Computed values

With r²SCAN, we obtain for rhombohedral Ba₂SrUO₆ (barium strontium uranium oxide) in R-3 a density ρ of 6.63 g/cc, a signed distance to the hull of all other phases (positive above) of 7 meV/atom and a cohesive energy of 6.18 eV atom⁻¹.

With r2SCAN+rVV10, we obtain for LiSrN in P42/mmc a density ρ of 3.37 g/cc, a signed distance to the hull of all other phases (positive above) of -16 meV/atom and a cohesive energy of 3.43 eV atom⁻¹.